Computed values

We ran PBEsol ΔSCF on r2SCAN+rVV10 geometries on a surface Ru atom (bonded to 9 Ru, and to C and S of the adsorbate; 0.2 Å above the adsorbate-free surface's top heavy atom) beside reacted thiophene (rearranged) on pristine ruthenium (0001) substrate (at a coverage of 0.99/nm²) (remark: its lab check passed, but had no case like this; other products may be lower) and found that its Ru 3d5/2 core-level binding energy (CLBE, Fermi-level reference, aligned to one measured peak) is 279.93 eV and its Ru 3d5/2 chemical shift referenced to the substrate's own Ru 3d5/2 line is -0.06 eV. When a Ru atom (in C10H9Ru; bonded to 8 C, and to 2 Al and 2 Ru of the surface) of reacted RuCp2 (split into C10H9Ru (on Al and Ru) and H (on Ru)) on bare RuAl(110) (coverage 1.00 per nm²) is calculated with PBEsol ΔSCF on r2SCAN+rVV10 geometries (remark: its lab check passed, but had no case like this; its calibration, in a metal, may not carry over; other products may be lower; less sure for a transition metal in a compound), the Ru 3d5/2 core-level binding energy (CLBE, Fermi-level reference, aligned to one measured peak) is 280.00 eV.